Simulation summary

spin-polarized r²SCAN+rVV10 on geometries relaxed without spin run on shorted capacitor of tetragonal (P4mm) PbTiO3 (001) on SrO-ended SrRuO3(001) and under Al(001), film 17 cation planes thick, TiO2-terminated, cubic perovskite SrRuO3 and fcc Al both strained to fit the film, abrupt interfaces and a single domain, polarized downward (remark: the same calculation in HSE06 missed its lab check; an electrode reconstructed; carriers spilled into the film in r2SCAN+rVV10, so barriers and fields reflect a pinned band edge, not the interface) finished: electron Schottky barrier height with polarization pointing away from the interface = -0.12 eV, electron barrier Φ_e at the interface with positive bound polarization charge = -0.15 eV, hole barrier Φ_h at the interface with negative bound polarization charge = 2.12 eV, hole injection barrier at the electrode to which the polarization points = 2.15 eV